First-principles data

HfRhAs (001) (Pnma, orthorhombic), t_film = 11.3 Å | r2SCAN+SOC (remark: doubtful: it includes the strain energy of another functional's geometry) | surface formation energy 2.13 J/m2
HfCoSi (001) (Pnma, orthorhombic), t_film = 14.0 Å | r²SCAN | D(E) averaged from about 0.2 eV below to about 0.2 eV above E_F 0.776 states/eV per atom
LuB2C2 (P4/mbm, tetragonal) | PBEsol+D3(BJ) (remark: doubtful: it includes the strain energy of another functional's geometry) | E_f -0.45 eV per atom
MnAlSi (I4mm) | PET-OMat-S (machine-learned potential) | stiffness matrix element C44 182.7 GPa | VRH Poisson's ratio 0.206 | longitudinal sound speed in the polycrystalline material 8.393 km s⁻¹ | S-wave velocity of the polycrystalline material 5.106 km s⁻¹ | Debye temperature from elastic constants 730.1 K
Ge2Si5 (I-4m2, tetragonal), neutral native germanium interstitial, supercell size: 70 atoms, chemical potential limit: Ge-rich | mBEEF (remark: doubtful: it includes the strain energy of another functional's geometry) | defect formation enthalpy ΔH_f 4.62 eV
RhAsTe (P21/c, monoclinic) | GGA-PBEsol | calculated band gap 0.00 eV
Ca5Cu2Cd (Fmmm, orthorhombic) | r2SCAN-L | D(E) averaged from about 0.4 eV below to about 0.4 eV above E_F 0.695 states/eV per atom
InGaO3 II, beryllium incorporated on the gallium sublattice, site fraction 1/6 | DSH | largest local magnetic moment (spin contribution) 0.613 μ_B
Pd2AuCu4 (Cmcm, orthorhombic) | r²SCAN | mean atomic volume 13.4 Å³ per atom
V7PbAl4C4 (Cm, monoclinic), long dopant–dopant distance | GGA-PBEsol | shortest Pb···Pb pair distance d_min 4.631 Å
Mg2Co3Ga, (10-10) film, about 8 Å thick (on the ordered crystal's own axes), with Fe for the outermost Co | HSE | calculated band gap 0.00 eV
BeAl13P4As10 (C2, monoclinic) | GGA-PBEsol | calculated largest gap near E_F 1.148 eV | calculated E_LUMO − E_HOMO 0.000 eV